Calculated properties

- otherwise H-covered Ge(001)-2×1, reaction SnH3* + H* → SnH2* + H2(g) (elimination from an adsorbed fragment; the group's H leaves with the other site's H) at the two atoms of one dimer (Ge-SnH3 and Ge-H), 2.56 nm² cell: HSE06-D3(BJ)//r2SCAN+rVV10 (remark: not checked against measurements) energy barrier 1.61 eV
- OH-terminated α-cristobalite SiO₂(101) with 4.9 OH nm⁻² as single silanols, reaction O-Ti(OMe)3* + H2O → O-Ti(OH)(OMe)2* + MeOH (co-reactant's ligand exchange; following O-H* + Ti(OMe)4 → O-Ti(OMe)3* + MeOH; the grafted Ti is bonded to one O and one OH of the surface), computational cell spanning 1.63 nm^2: HSE06-D3(BJ)//r2SCAN+rVV10 (remark: r2SCAN+rVV10 missed its lab check on barriers) intrinsic activation energy (adsorbed state to transition state) 0.36 eV, ΔETS (vs. separated reactants) -0.38 eV, activation barrier for the reverse reaction, starting from the adsorbed products 0.23 eV, overall energy barrier including desorption (largest rise from any state to a subsequent one) 0.80 eV
- H-terminated Si(100)-(2×1) with one H per dimer atom, reaction Si-H* + V(NMe2)4 → Si-V(NMe2)3* + HNMe2 (ligand exchange on a hydrogen-ended surface), 1.18 nm² simulation cell: RPBE//r2SCAN+rVV10 (remark: not checked against measurements; a lower path may exist) ΔE‡ (from the adsorbed state) 0.72 eV, energy of the transition state above the separated reactants 1.36 eV, Ea,rev (from adsorbed products) -0.39 eV, overall energy barrier including desorption (largest rise from any state to a later one) 1.75 eV